Relaxed structures from a DFT study of these cases:
- a layer of atomic H on the Al-terminated γ-TiAl(110) surface; indices of the four-atom cell, 10.2 H atoms/nm²
- subsurface interstitial H under the Al-terminated γ-TiAl(110) surface; indices of the four-atom cell
- inward diffusion of H at the Al-terminated γ-TiAl(110) surface; indices of the four-atom cell
- outward diffusion of H at the Al-terminated γ-TiAl(110) surface; indices of the four-atom cell
- the transition state for diffusion of H into the Al-terminated γ-TiAl(110) surface; indices of the four-atom cell

They can include metastable forms, forms that only their symmetry keeps from distorting, and reference structures, such as a clean host or a free molecule. Many lattices were held, and may come from another functional. Learned potentials proposed many of the starting structures, and made any amorphous part.

A slab (30 Al, 7 H and 24 Ti atoms), relaxed in rev-vdW-DF2 with the first 18 atoms held:
61
Lattice="8.5959 0 0 -2.7507 7.9604 0 0 0 24.7" pbc="T T F"
Al 4.298 0 5.5
Al -0.459 1.327 5.5
Al 3.381 2.654 5.5
Al -1.375 3.98 5.5
Al 2.464 5.307 5.5
Al -2.292 6.634 5.5
Ti 1.92 0.663 6.904
Ti 5.759 1.99 6.904
Ti 1.003 3.317 6.904
Ti 4.842 4.644 6.904
Ti 0.086 5.97 6.904
Ti 3.925 7.297 6.904
Al 4.298 0 8.307
Al -0.459 1.327 8.307
Al 3.381 2.654 8.307
Al -1.375 3.98 8.307
Al 2.464 5.307 8.307
Al -2.292 6.634 8.307
Ti 1.911 0.66 9.735
Ti 5.766 1.992 9.733
Ti 0.997 3.314 9.733
Ti 4.849 4.646 9.732
Ti 0.079 5.968 9.733
Ti 3.934 7.3 9.735
Al 4.3 0 11.111
Al 8.137 1.325 11.13
Al 3.383 2.652 11.106
Al -1.375 3.979 11.126
Al 2.465 5.307 11.106
Al -2.292 6.634 11.129
Ti 1.938 0.667 12.518
Ti 5.745 1.983 12.517
Ti 1.015 3.319 12.514
Ti 4.833 4.637 12.515
Ti 0.103 5.975 12.511
Ti 3.911 7.29 12.521
Al 8.131 1.316 13.926
Al 3.386 2.656 13.89
Al 7.219 3.976 13.915
Al 2.466 5.299 13.888
Al -2.291 6.639 13.926
Al 1.552 7.96 13.884
Ti 1.067 3.33 15.348
Ti 2.052 0.687 15.369
Ti 5.674 1.943 15.388
Ti 4.803 4.63 15.361
Ti 0.188 6.02 15.366
Ti 3.804 7.264 15.384
Al 8.135 1.296 16.586
H 1.408 1.96 16.629
Al 7.213 3.976 16.585
H 0.49 4.626 16.63
Al -2.298 6.649 16.575
H 5.974 0.575 16.679
Al 3.339 2.659 16.666
H 5.099 3.245 16.652
Al 2.437 5.269 16.661
H 4.2 5.904 16.655
H -0.243 7.336 16.675
Al 1.514 7.945 17.074
H 1.534 7.949 18.682

A slab (30 Al, 7 H and 24 Ti atoms), relaxed in rev-vdW-DF2 with the first 18 atoms held:
61
Lattice="8.5959 0 0 -2.7507 7.9604 0 0 0 24.7" pbc="T T F"
Al 4.298 0 5.5
Al -0.459 1.327 5.5
Al 3.381 2.654 5.5
Al -1.375 3.98 5.5
Al 2.464 5.307 5.5
Al -2.292 6.634 5.5
Ti 1.92 0.663 6.904
Ti 5.759 1.99 6.904
Ti 1.003 3.317 6.904
Ti 4.842 4.644 6.904
Ti 0.086 5.97 6.904
Ti 3.925 7.297 6.904
Al 4.298 0 8.307
Al -0.459 1.327 8.307
Al 3.381 2.654 8.307
Al -1.375 3.98 8.307
Al 2.464 5.307 8.307
Al -2.292 6.634 8.307
Ti 1.927 0.666 9.733
Ti 5.751 1.987 9.733
Ti 1.012 3.32 9.735
Ti 4.833 4.64 9.735
Ti 0.094 5.973 9.733
Ti 3.918 7.294 9.733
Al 4.298 0 11.127
Al -0.459 1.327 11.104
Al 3.381 2.654 11.13
Al -1.376 3.98 11.109
Al 2.464 5.306 11.13
Al -2.292 6.633 11.104
Ti 1.909 0.658 12.515
Ti 5.775 1.996 12.513
Ti 0.987 3.312 12.519
Ti 4.858 4.648 12.519
Ti 0.07 5.964 12.513
Ti 3.937 7.301 12.515
Al 8.137 1.322 13.885
Al 3.384 2.66 13.929
Al -1.375 3.98 13.879
Al 2.461 5.299 13.929
Al -2.292 6.637 13.884
Al 1.547 7.959 13.918
Ti 1.857 0.644 15.356
Ti 5.859 2.041 15.376
Ti 0.871 3.288 15.379
Ti 4.974 4.67 15.378
Ti -0.014 5.918 15.377
Ti 3.988 7.315 15.356
Al 4.297 0 16.578
H 6.32 0.702 16.645
H 1.37 1.962 16.647
Al 3.375 2.67 16.578
Al 2.47 5.288 16.58
H 4.458 5.99 16.645
H -0.489 7.253 16.647
Al 8.143 1.306 16.666
H 5.493 3.38 16.679
H 0.346 4.577 16.679
Al 6.293 6.65 16.667
Al 7.219 3.979 17.078
H 7.218 3.978 18.686

A slab (30 Al, 7 H and 24 Ti atoms), relaxed in rev-vdW-DF2 with the first 18 atoms held:
61
Lattice="8.5959 0 0 -2.7507 7.9604 0 0 0 24.7" pbc="T T F"
Al 4.298 0 5.5
Al -0.459 1.327 5.5
Al 3.381 2.654 5.5
Al -1.375 3.98 5.5
Al 2.464 5.307 5.5
Al -2.292 6.634 5.5
Ti 1.92 0.663 6.904
Ti 5.759 1.99 6.904
Ti 1.003 3.317 6.904
Ti 4.842 4.644 6.904
Ti 0.086 5.97 6.904
Ti 3.925 7.297 6.904
Al 4.298 0 8.307
Al -0.459 1.327 8.307
Al 3.381 2.654 8.307
Al -1.375 3.98 8.307
Al 2.464 5.307 8.307
Al -2.292 6.634 8.307
Ti 1.917 0.663 9.736
Ti 5.767 1.992 9.741
Ti 0.996 3.315 9.74
Ti 4.846 4.645 9.737
Ti 0.079 5.967 9.725
Ti 3.933 7.3 9.725
Al 4.297 0.006 11.103
Al -0.453 1.331 11.135
Al 3.381 2.653 11.116
Al 7.217 3.977 11.136
Al 2.464 5.3 11.104
Al -2.291 6.634 11.124
Ti 1.943 0.671 12.528
Ti 5.743 1.983 12.543
Ti 1.021 3.324 12.545
Ti 4.82 4.636 12.528
Ti 0.106 5.978 12.485
Ti 3.907 7.289 12.481
Al 4.294 0.008 13.877
Al -0.45 1.337 13.931
Al 3.382 2.652 13.921
Al 7.219 3.971 13.931
Al 2.468 5.296 13.877
Al -2.29 6.633 13.908
Ti 0.161 5.988 15.273
Ti 3.853 7.276 15.261
Ti 2.017 0.675 15.414
Ti 5.658 1.926 15.416
Ti 1.106 3.375 15.426
Ti 4.743 4.628 15.406
Al -0.453 1.323 16.579
Al 7.215 3.979 16.582
H 4.215 5.999 16.645
Al 6.303 6.63 16.561
H 6.113 0.533 16.659
H 1.625 2.042 16.702
Al 3.4 2.657 16.75
H 5.228 3.291 16.688
H 0.706 4.789 16.667
H -0.151 7.283 16.655
Al 2.46 5.372 16.8
Al 1.584 7.899 16.795
H 2.02 6.633 18.073

A slab (30 Al, 7 H and 24 Ti atoms), relaxed in rev-vdW-DF2 with the first 18 atoms held:
61
Lattice="8.5959 0 0 -2.7507 7.9604 0 0 0 24.7" pbc="T T F"
Al 4.298 0 5.5
Al -0.459 1.327 5.5
Al 3.381 2.654 5.5
Al -1.375 3.98 5.5
Al 2.464 5.307 5.5
Al -2.292 6.634 5.5
Ti 1.92 0.663 6.904
Ti 5.759 1.99 6.904
Ti 1.003 3.317 6.904
Ti 4.842 4.644 6.904
Ti 0.086 5.97 6.904
Ti 3.925 7.297 6.904
Al 4.298 0 8.307
Al -0.459 1.327 8.307
Al 3.381 2.654 8.307
Al -1.375 3.98 8.307
Al 2.464 5.307 8.307
Al -2.292 6.634 8.307
Ti 1.921 0.664 9.733
Ti 5.759 1.99 9.737
Ti 1.003 3.317 9.733
Ti 4.843 4.645 9.736
Ti 0.085 5.971 9.734
Ti 3.926 7.297 9.734
Al 4.299 0.002 11.117
Al -0.458 1.327 11.116
Al 3.381 2.652 11.118
Al -1.374 3.984 11.119
Al 2.465 5.31 11.116
Al -2.292 6.634 11.117
Ti 1.913 0.659 12.52
Ti 5.762 1.993 12.523
Ti 1.007 3.319 12.516
Ti 4.839 4.644 12.521
Ti 0.098 5.979 12.521
Ti 3.925 7.298 12.523
Al 4.301 0.007 13.912
Al -0.456 1.331 13.913
Al 3.318 2.628 13.91
H 5.292 3.314 13.911
Al -1.304 4.008 13.908
Al 2.468 5.307 13.912
Al -2.288 6.629 13.913
Ti 1.897 0.65 15.365
Ti 5.753 1.977 15.36
Ti 0.993 3.31 15.374
Ti 4.818 4.643 15.359
Ti 0.086 5.975 15.368
Ti 3.908 7.289 15.373
Al 4.344 0.02 16.639
H 6.434 0.739 16.65
Al -0.411 1.341 16.638
H 1.679 2.057 16.646
Al 3.432 2.663 16.637
H 5.519 3.393 16.634
Al -1.329 4 16.633
H 0.772 4.725 16.644
Al 2.515 5.323 16.645
H 4.597 6.039 16.648
Al -2.244 6.643 16.634
H -0.159 7.373 16.646

A slab (30 Al, 7 H and 24 Ti atoms), relaxed in rev-vdW-DF2 with the first 18 atoms held:
61
Lattice="8.5959 0 0 -2.7507 7.9604 0 0 0 24.7" pbc="T T F"
Al 4.298 0 5.5
Al -0.459 1.327 5.5
Al 3.381 2.654 5.5
Al -1.375 3.98 5.5
Al 2.464 5.307 5.5
Al -2.292 6.634 5.5
Ti 1.92 0.663 6.904
Ti 5.759 1.99 6.904
Ti 1.003 3.317 6.904
Ti 4.842 4.644 6.904
Ti 0.086 5.97 6.904
Ti 3.925 7.297 6.904
Al 4.298 0 8.307
Al -0.459 1.327 8.307
Al 3.381 2.654 8.307
Al -1.375 3.98 8.307
Al 2.464 5.307 8.307
Al -2.292 6.634 8.307
Ti 1.921 0.664 9.738
Ti 5.756 1.989 9.722
Ti 1.006 3.318 9.736
Ti 4.839 4.645 9.733
Ti 0.086 5.971 9.736
Ti 3.926 7.296 9.733
Al 4.298 0.006 11.133
Al -0.457 1.33 11.109
Al 3.383 2.654 11.134
Al -1.375 3.982 11.108
Al 2.463 5.308 11.133
Al -2.292 6.637 11.111
Ti 1.899 0.662 12.532
Ti 5.791 2.005 12.514
Ti 0.966 3.313 12.53
Ti 4.862 4.663 12.518
Ti 0.056 5.959 12.526
Ti 3.947 7.301 12.518
Al 8.127 1.331 13.929
Al 3.326 2.719 13.916
Al 7.207 3.984 13.931
Al 2.467 5.312 13.914
Al 6.298 6.638 13.922
Al 1.54 7.886 13.916
H 4.851 1.682 13.978
Ti 1.879 0.657 15.359
Ti 0.957 3.315 15.374
Ti 4.85 4.662 15.396
Ti 0.04 5.956 15.375
Ti 3.939 7.301 15.395
Ti 5.778 2.004 15.451
Al 4.333 0.017 16.625
H 1.659 2.062 16.64
Al 3.417 2.673 16.624
Al 2.5 5.327 16.626
H -0.181 7.376 16.639
H 6.458 0.736 16.699
Al -0.395 1.348 16.677
H 5.532 3.421 16.701
Al -1.317 4.014 16.683
H 0.746 4.721 16.651
H 4.607 6.055 16.676
Al -2.241 6.663 16.665

A slab (30 Al, 7 H and 24 Ti atoms), relaxed in rev-vdW-DF2 with the first 18 atoms held:
61
Lattice="8.5959 0 0 -2.7507 7.9604 0 0 0 24.7" pbc="T T F"
Al 4.298 0 5.5
Al -0.459 1.327 5.5
Al 3.381 2.654 5.5
Al -1.375 3.98 5.5
Al 2.464 5.307 5.5
Al -2.292 6.634 5.5
Ti 1.92 0.663 6.904
Ti 5.759 1.99 6.904
Ti 1.003 3.317 6.904
Ti 4.842 4.644 6.904
Ti 0.086 5.97 6.904
Ti 3.925 7.297 6.904
Al 4.298 0 8.307
Al -0.459 1.327 8.307
Al 3.381 2.654 8.307
Al -1.375 3.98 8.307
Al 2.464 5.307 8.307
Al -2.292 6.634 8.307
Ti 1.923 0.663 9.73
Ti 5.759 1.991 9.729
Ti 1.004 3.317 9.733
Ti 4.839 4.643 9.735
Ti 0.087 5.973 9.731
Ti 3.924 7.296 9.733
Al 4.3 0.002 11.12
Al -0.456 1.325 11.111
Al 3.38 2.655 11.123
Al -1.375 3.985 11.113
Al 2.463 5.305 11.125
Al 6.303 6.633 11.12
Ti 1.922 0.663 12.52
Ti 5.771 1.997 12.518
Ti 0.989 3.311 12.537
Ti 4.839 4.644 12.533
Ti 0.089 5.976 12.522
Ti 3.925 7.296 12.525
Al 4.307 0.006 13.91
Al -0.441 1.288 13.886
Al 3.381 2.658 13.92
Al -1.385 4.023 13.887
Al 2.463 5.301 13.919
Al -2.288 6.636 13.915
Ti 5.764 1.993 15.341
H 7.632 2.636 15.35
Ti 1.894 0.659 15.36
Ti 0.936 3.293 15.39
Ti 4.83 4.641 15.374
Ti 0.063 5.957 15.36
Ti 3.916 7.29 15.367
Al 4.353 0.026 16.627
H 6.492 0.769 16.62
H 1.732 2.07 16.637
Al 3.446 2.669 16.643
H 5.589 3.403 16.624
H 0.808 4.749 16.642
Al 2.526 5.328 16.642
H 4.62 6.054 16.641
H -0.146 7.375 16.618
Al -0.372 1.304 16.747
Al -2.234 6.653 16.653
Al -1.318 4.052 16.751

A slab (30 Al, 7 H and 24 Ti atoms), relaxed in rev-vdW-DF2 with the first 18 atoms held:
61
Lattice="8.5959 0 0 -2.7507 7.9604 0 0 0 24.7" pbc="T T F"
Al 4.298 0 5.5
Al -0.459 1.327 5.5
Al 3.381 2.654 5.5
Al -1.375 3.98 5.5
Al 2.464 5.307 5.5
Al -2.292 6.634 5.5
Ti 1.92 0.663 6.904
Ti 5.759 1.99 6.904
Ti 1.003 3.317 6.904
Ti 4.842 4.644 6.904
Ti 0.086 5.97 6.904
Ti 3.925 7.297 6.904
Al 4.298 0 8.307
Al -0.459 1.327 8.307
Al 3.381 2.654 8.307
Al -1.375 3.98 8.307
Al 2.464 5.307 8.307
Al -2.292 6.634 8.307
Ti 1.928 0.67 9.73
Ti 5.758 1.99 9.732
Ti 0.996 3.311 9.73
Ti 4.844 4.642 9.729
Ti 0.087 5.971 9.727
Ti 3.922 7.299 9.728
Al 8.138 1.322 11.119
Al 3.381 2.658 11.119
Al -1.377 3.983 11.119
Al 2.399 5.282 11.119
H 4.361 5.962 11.122
Al -2.229 6.659 11.12
Al 1.549 7.958 11.119
Ti 1.929 0.67 12.527
Ti 5.76 1.99 12.525
Ti 0.997 3.31 12.527
Ti 4.846 4.642 12.53
Ti 0.088 5.971 12.531
Ti 3.923 7.298 12.53
Al 4.301 0.001 13.914
Al -0.455 1.326 13.913
Al 3.384 2.652 13.913
Al -1.371 3.978 13.914
Al 2.468 5.304 13.911
Al -2.289 6.634 13.911
Ti 1.904 0.654 15.361
Ti 5.744 1.981 15.361
Ti 0.99 3.309 15.361
Ti 4.826 4.633 15.362
Ti 0.071 5.962 15.361
Ti 3.91 7.289 15.363
Al 4.344 0.013 16.637
H 6.432 0.735 16.637
Al -0.412 1.339 16.637
H 1.675 2.061 16.637
Al 3.427 2.665 16.637
H 5.516 3.388 16.637
Al -1.328 3.992 16.637
H 0.76 4.715 16.636
Al 2.511 5.32 16.636
H 4.6 6.041 16.635
Al -2.245 6.646 16.636
H -0.158 7.368 16.637

A slab (30 Al, 7 H and 24 Ti atoms), relaxed in rev-vdW-DF2 with the first 18 atoms held:
61
Lattice="8.5959 0 0 -2.7507 7.9604 0 0 0 24.7" pbc="T T F"
Al 4.298 0 5.5
Al -0.459 1.327 5.5
Al 3.381 2.654 5.5
Al -1.375 3.98 5.5
Al 2.464 5.307 5.5
Al -2.292 6.634 5.5
Ti 1.92 0.663 6.904
Ti 5.759 1.99 6.904
Ti 1.003 3.317 6.904
Ti 4.842 4.644 6.904
Ti 0.086 5.97 6.904
Ti 3.925 7.297 6.904
Al 4.298 0 8.307
Al -0.459 1.327 8.307
Al 3.381 2.654 8.307
Al -1.375 3.98 8.307
Al 2.464 5.307 8.307
Al -2.292 6.634 8.307
Ti 1.925 0.665 9.74
Ti 5.752 1.977 9.728
Ti 1.017 3.316 9.734
Ti 4.827 4.648 9.728
Ti 0.094 5.979 9.733
Ti 3.92 7.296 9.738
Al 8.135 1.332 11.134
Al 3.386 2.654 11.123
Al -1.341 3.992 11.06
Al 2.455 5.311 11.122
Al 6.303 6.628 11.133
Al 1.541 7.953 11.124
Ti 1.931 0.67 12.532
Ti 5.732 1.949 12.536
Ti 1.027 3.326 12.539
H 6.249 3.644 12.539
Ti 4.796 4.66 12.538
Ti 0.099 5.973 12.54
Ti 3.915 7.294 12.536
Al -0.46 1.336 13.919
Al 3.388 2.653 13.933
Al 2.458 5.312 13.938
Al -2.289 6.625 13.921
Al 1.544 7.954 13.933
Al -1.331 3.993 14
Ti 1.911 0.659 15.375
Ti 5.726 1.968 15.399
Ti 1.011 3.315 15.395
Ti 4.804 4.637 15.4
Ti 0.086 5.971 15.4
Ti 3.906 7.289 15.38
Al -0.413 1.345 16.642
Al -2.246 6.645 16.643
Al 4.343 0.01 16.668
H 6.435 0.728 16.663
H 1.683 2.055 16.668
Al 3.428 2.663 16.669
H 5.512 3.388 16.668
Al -1.33 3.991 16.681
H 0.773 4.718 16.674
Al 2.512 5.328 16.673
H 4.593 6.051 16.664
H -0.162 7.38 16.666

A slab (30 Al, 7 H and 24 Ti atoms), relaxed in rev-vdW-DF2 with the first 18 atoms held:
61
Lattice="8.5959 0 0 -2.7507 7.9604 0 0 0 24.7" pbc="T T F"
Al 4.298 0 5.5
Al -0.459 1.327 5.5
Al 3.381 2.654 5.5
Al -1.375 3.98 5.5
Al 2.464 5.307 5.5
Al -2.292 6.634 5.5
Ti 1.92 0.663 6.904
Ti 5.759 1.99 6.904
Ti 1.003 3.317 6.904
Ti 4.842 4.644 6.904
Ti 0.086 5.97 6.904
Ti 3.925 7.297 6.904
Al 4.298 0 8.307
Al -0.459 1.327 8.307
Al 3.381 2.654 8.307
Al -1.375 3.98 8.307
Al 2.464 5.307 8.307
Al -2.292 6.634 8.307
Ti 1.917 0.662 9.733
Ti 5.749 1.989 9.738
Ti 1.01 3.323 9.734
Ti 4.836 4.638 9.734
Ti 0.096 5.971 9.738
Ti 3.929 7.299 9.734
Al 4.298 0 11.141
Al -0.473 1.372 11.077
Al 3.376 2.645 11.138
Al -1.375 3.981 11.117
Al 2.469 5.315 11.138
Al -2.278 6.59 11.077
H 0 0.002 12.521
Ti 1.845 0.635 12.532
Ti 5.784 2.002 12.535
Ti 0.986 3.317 12.537
Ti 4.86 4.646 12.536
Ti 0.061 5.96 12.535
Ti 4 7.327 12.532
Al 4.301 0.002 13.911
Al 3.376 2.647 13.917
Al -1.373 3.982 13.937
Al 2.474 5.317 13.916
Al -0.473 1.377 13.973
Al -2.274 6.587 13.974
Ti 1.874 0.65 15.384
Ti 5.745 1.99 15.385
Ti 0.982 3.315 15.39
Ti 4.83 4.636 15.389
Ti 0.068 5.962 15.385
Ti 3.936 7.303 15.382
Al 4.34 0.016 16.63
Al 3.422 2.664 16.638
Al 2.509 5.33 16.637
H 6.434 0.74 16.663
Al -0.416 1.35 16.689
H 1.667 2.059 16.663
H 5.517 3.391 16.665
Al -1.33 3.997 16.674
H 0.759 4.721 16.665
H 4.596 6.047 16.664
Al -2.244 6.644 16.688
H -0.168 7.373 16.656

A slab (30 Al, 7 H and 24 Ti atoms), relaxed in rev-vdW-DF2 with the first 18 atoms held:
61
Lattice="8.5959 0 0 -2.7507 7.9604 0 0 0 24.7" pbc="T T F"
Al 4.298 0 5.5
Al -0.459 1.327 5.5
Al 3.381 2.654 5.5
Al -1.375 3.98 5.5
Al 2.464 5.307 5.5
Al -2.292 6.634 5.5
Ti 1.92 0.663 6.904
Ti 5.759 1.99 6.904
Ti 1.003 3.317 6.904
Ti 4.842 4.644 6.904
Ti 0.086 5.97 6.904
Ti 3.925 7.297 6.904
Al 4.298 0 8.307
Al -0.459 1.327 8.307
Al 3.381 2.654 8.307
Al -1.375 3.98 8.307
Al 2.464 5.307 8.307
Al -2.292 6.634 8.307
Ti 1.92 0.663 9.731
Ti 5.758 1.992 9.73
Ti 1.001 3.317 9.731
Ti 4.845 4.645 9.737
Ti 0.085 5.97 9.736
Ti 3.924 7.295 9.735
Al -0.458 1.326 11.112
Al 3.38 2.656 11.112
Al -1.374 3.979 11.128
Al 2.464 5.305 11.115
Al -2.29 6.637 11.129
Al 1.546 7.959 11.112
Ti 1.939 0.667 12.523
Ti 5.741 1.988 12.517
Ti 1.015 3.325 12.523
Ti 4.841 4.644 12.529
Ti 0.095 5.972 12.533
Ti 3.911 7.287 12.524
Al 8.089 1.313 13.868
Al 3.381 2.66 13.903
Al -1.36 3.972 13.928
Al 2.467 5.308 13.912
Al -2.279 6.648 13.929
Al 1.548 7.947 13.907
H 0.49 1.647 15.343
Ti 3.897 7.283 15.348
Ti 2.015 0.673 15.393
Ti 5.695 1.96 15.355
Ti 1.067 3.354 15.391
Ti 4.808 4.632 15.359
Ti 0.1 5.97 15.404
H 6.158 0.637 16.625
H 5.484 3.373 16.622
Al -1.328 3.957 16.618
H 4.533 6.021 16.63
Al -2.27 6.673 16.621
H 1.825 2.118 16.728
Al 3.478 2.698 16.675
H 0.789 4.726 16.684
Al 2.534 5.338 16.659
H -0.196 7.352 16.696
Al 1.598 7.944 16.664
Al 8.052 1.296 16.76

A slab (30 Al, 7 H and 24 Ti atoms), relaxed in rev-vdW-DF2 with the first 18 atoms held:
61
Lattice="8.5959 0 0 -2.7507 7.9604 0 0 0 24.7" pbc="T T F"
Al 4.298 0 5.5
Al -0.459 1.327 5.5
Al 3.381 2.654 5.5
Al -1.375 3.98 5.5
Al 2.464 5.307 5.5
Al -2.292 6.634 5.5
Ti 1.92 0.663 6.904
Ti 5.759 1.99 6.904
Ti 1.003 3.317 6.904
Ti 4.842 4.644 6.904
Ti 0.086 5.97 6.904
Ti 3.925 7.297 6.904
Al 4.298 0 8.307
Al -0.459 1.327 8.307
Al 3.381 2.654 8.307
Al -1.375 3.98 8.307
Al 2.464 5.307 8.307
Al -2.292 6.634 8.307
Ti 1.922 0.664 9.729
Ti 5.757 1.99 9.726
Ti 1.005 3.318 9.727
Ti 4.844 4.646 9.735
Ti 0.089 5.972 9.739
Ti 3.919 7.294 9.737
Al 4.297 0.001 11.123
Al 8.135 1.325 11.108
Al 3.382 2.656 11.112
Al -1.374 3.982 11.117
Al 2.465 5.307 11.126
Al -2.294 6.636 11.123
Ti 1.921 0.658 12.516
Ti 5.761 1.994 12.514
Ti 0.996 3.325 12.51
Ti 4.854 4.649 12.53
Ti 0.085 5.972 12.542
Ti 3.915 7.294 12.539
Al 4.302 0.005 13.924
Al 8.111 1.317 13.871
Al 3.403 2.667 13.895
Al -1.376 3.984 13.915
Al 2.471 5.304 13.925
Al -2.296 6.643 13.923
Ti 1.94 0.594 15.347
Ti 0.949 3.379 15.341
H 0.5 1.651 15.445
Ti 5.768 1.998 15.352
Ti 4.854 4.649 15.351
Ti 0.048 5.963 15.408
Ti 3.909 7.299 15.376
H 2.394 2.326 15.501
Al 4.329 0.032 16.645
H 6.262 0.693 16.64
H 5.514 3.394 16.632
Al 2.512 5.303 16.637
H 4.573 6.032 16.636
Al -1.34 3.986 16.666
H 0.742 4.723 16.686
Al -2.273 6.665 16.66
H -0.199 7.35 16.696
Al 3.467 2.694 16.808
Al 8.114 1.315 16.856

A slab (30 Al, 7 H and 24 Ti atoms), relaxed in rev-vdW-DF2 with the first 18 atoms held:
61
Lattice="8.5959 0 0 -2.7507 7.9604 0 0 0 24.7" pbc="T T F"
Al 4.298 0 5.5
Al -0.459 1.327 5.5
Al 3.381 2.654 5.5
Al -1.375 3.98 5.5
Al 2.464 5.307 5.5
Al -2.292 6.634 5.5
Ti 1.92 0.663 6.904
Ti 5.759 1.99 6.904
Ti 1.003 3.317 6.904
Ti 4.842 4.644 6.904
Ti 0.086 5.97 6.904
Ti 3.925 7.297 6.904
Al 4.298 0 8.307
Al -0.459 1.327 8.307
Al 3.381 2.654 8.307
Al -1.375 3.98 8.307
Al 2.464 5.307 8.307
Al -2.292 6.634 8.307
Ti 1.934 0.657 9.726
Ti 5.745 1.991 9.735
Ti 1.01 3.332 9.727
Ti 4.836 4.642 9.74
Ti 0.091 5.972 9.738
Ti 3.919 7.289 9.734
Al 8.099 1.315 11.063
Al 3.374 2.653 11.123
Al -1.374 3.976 11.134
Al 2.468 5.316 11.124
Al -2.293 6.64 11.134
Al 1.554 7.958 11.122
Ti 1.961 0.649 12.539
H 0.513 1.667 12.529
Ti 5.733 1.982 12.541
Ti 1.027 3.359 12.538
Ti 4.828 4.639 12.533
Ti 0.093 5.975 12.533
Ti 3.91 7.298 12.541
Al 4.303 -0.001 13.938
Al 3.373 2.658 13.934
Al -1.371 3.974 13.919
Al 2.467 5.317 13.934
Al -2.294 6.647 13.921
Al 8.097 1.318 13.997
Ti 1.92 0.662 15.401
Ti 5.716 1.983 15.396
Ti 0.999 3.329 15.401
Ti 4.818 4.64 15.373
Ti 0.07 5.97 15.38
Ti 3.887 7.289 15.399
Al -1.334 3.997 16.642
Al -2.252 6.656 16.642
Al 4.34 0.017 16.676
H 6.421 0.742 16.674
Al -0.416 1.349 16.679
H 1.68 2.071 16.674
Al 3.424 2.679 16.672
H 5.507 3.401 16.659
H 0.754 4.733 16.669
Al 2.509 5.327 16.67
H 4.596 6.04 16.659
H -0.154 7.367 16.67
